Simulation summary

crystal & symmetry & case & functional & result \\
\hline
mohite (dicopper tin trisulfide) & - & ε_biax = -3% in the (001) plane, all other strains zero & PBE & average nearest-neighbor distance 2.289 Å; shortest bond length from Sn to its first coordination sphere 2.403 Å; maximum distance from Sn to its first-shell neighbors 2.515 Å \\
CdZnGe₂O₆ & R3, No. 146 & - & PBEsol & Voigt–Reuss–Hill shear modulus 51.57 GPa; Hill-averaged Young's modulus 139.4 GPa; C11 322.5 GPa; C12 146.6 GPa; C13 82.36 GPa \\
MoReTe₄ & - & 2D sheet & r²SCAN & calculated band gap 0.00 eV \\
Na5NiSC2 & P4/mmm & on the lattice of Na5NiSO2 & PBEsol & largest local spin magnetic moment μ_spin 0.246 μ_B \\